DFT results

Crystal & Symmetry & Functional & Bulk modulus K [GPa] \\
\hline
Al3In2BN6 & P1 & DFT-PBEsol & 197 \\
trigonal ordered Na₀.₅Li₀.₅BaPdH₃ & P3̄m1 & MACE-MPA-0 (machine-learned potential) & 41 \\
monoclinic AlIn₂N₃ & Cm & r²SCAN+D3(BJ)-ATM & 163 \\
Sn2GeSi & R3m & MACE-MPA-0 (machine-learned potential) & 62 \\
β-aluminum titanate & Cmcm & DFT-r2SCAN & 203 \\
tetragonal LiNa₂Te₃Tl & P4/mmm & DFT-PBEsol & 28 \\
rhombohedral AgBi₂CoY₂ & R3m & DFT-PBEsol & 79 \\
monoclinic ordered BiSbSe₀.₅Te₂.₅ & Cm & PET-OMAD-S (machine-learned potential) & 33 \\
YGa3O6 & R3 & SevenNet-0 (machine-learned potential) & 162 \\
Al2InGaSb4 & P-42m & PET-OMAD-S (machine-learned potential) & 49 \\
B2 HgLi & - & AM05 & 35 \\
hexagonal Ge₅MgMn₆Sn & P6̄m2 & PET-OMat-S (machine-learned potential) & 105 \\
orthorhombic ordered Ga₀.₈Al₀.₂Sb & Imm2 & PET-OMat-S (machine-learned potential) & 47 \\
tetragonal ordered Na₀.₅Li₀.₅CuSe & P4mm & DFT-PBE & 30 \\
Cd4HgSTe4 & Imm2 & Stillinger-Weber (force field) & 47 \\
rhombohedral ordered ZnSn₀.₅Si₀.₅O₃ & R3 & SevenNet-l3i5 (machine-learned potential) & 197 \\
Hf2TiC3 & P-3m1 & PET-MAD-S 1.6 (machine-learned potential) & 222 \\
monoclinic GeSi₇Sn₄ & Cm & PET-MAD-S 1.6 (machine-learned potential) & 65 \\
orthorhombic GeMg₆SiSn & Imm2 & PBE+D3(BJ) & 55 \\
tetragonal CoFeTe₂ & P4̄m2 & rev-vdW-DF2 & 39 \\
monoclinic AlGa₂Li₃O₆ & C2/m & DFT (LDA) & 150 \\
Ga2AlAs3 & Pm & GFN1-xTB (tight binding) & 58 \\
In4GaAlP6 & Pm & PET-OMat-S (machine-learned potential) & 64 \\
cubic ordered Ta₀.₅Nb₀.₅ & Pm3̄m & MACE-MPA-0 (machine-learned potential) & 174 \\